Calculated properties

Hf₅NbN₆ (space group R32, no. 155), neutral Hf_{Nb} defect, 48-atom cell | r2SCAN+rVV10 | density of states within about 0.4 eV of the Fermi level 0.262 states/eV per atom
V₃Te (space group Pm-3n, no. 223) | r2SCAN+rVV10 | density of states within about 0.4 eV of the Fermi level 0.602 states/eV per atom
ZrRuAl (space group P-62m, no. 189) | DFT-PBEsol | bulk modulus 164 GPa
Pb₇S₅Se₂ (space group C2/m, no. 12), In_{Pb} defect (site 1 of 4), 1 in 21 | DFT-HSE06 | computed widest gap near the Fermi level 0.868 eV | computed gap between filled and empty levels 0.000 eV
Cr₂Mn (10-11) surface (space group P-3m1, no. 164), 9.9 Å film | r2SCAN+rVV10 | surface energy 4.1 J/m²
ZrAu₄ (space group I4/mmm, no. 139) | HSEsol (remark: doubtful: a reported test of magnetic order or of stability may not show what is said of it) | volume 18 Å³ per atom
MgY₃Ir₂RhZn₂ (0 1 0) surface (space group Amm2, no. 38), 6.2 Å film | DFT-PBEsol | work function 3.2 eV
Mg₃BN₃ (space group P6₃/mmc, no. 194), Cr_{B} defect, 1 in 8 | DFT-HSE06 | substitution energy 4.0 eV